According to HSE06, the (11-20) surface of V4InC2As (P-6m2) (4.5 Å film) has a work function of 4.46 eV.